Calculated properties

[harmonic transition-state theory on r2SCAN+rVV10//rev-vdW-DF2] the reaction NHN* → NH* + N* on Ir(211) (remark: the same calculation in rev-vdW-DF2 missed its lab check on barriers): 200 °C forward rate constant, log10(k/s⁻¹) = 7.0, 300 °C forward rate constant, log10(k/s⁻¹) = 7.9, 400 °C forward rate constant, log10(k/s⁻¹) = 8.6, log10 of the reverse rate constant in s⁻¹ at 300 °C, per site at unit coverages = -3.6
[harmonic transition-state theory on RPBE//rev-vdW-DF2] Zn(C2H5)2F* + MoO2F* → MoO2(C2H5)F* + Zn(C2H5)F* on Mo(110) (remark: a bond is so stretched that an adsorbate may be little more than its pieces; the barrier may be far too high, as the path may not begin at the reactant's lowest pose; only an estimate, as no saddle converged): lg(kf/s⁻¹) at 200 °C, site-normalised, unit coverages = 2.3, lg(kf/s⁻¹) at 300 °C, site-normalised, unit coverages = 4.2, lg(kf/s⁻¹) at 400 °C, site-normalised, unit coverages = 5.6